Simulation summary

- GaPtIrMg (space group #216): r2SCAN Fermi-level DOS including spin-orbit effects 0.34 per eV per atom
- HfRhPdZn (space group F-43m): r2SCAN Fermi-level DOS including spin-orbit effects 0.58 per eV per atom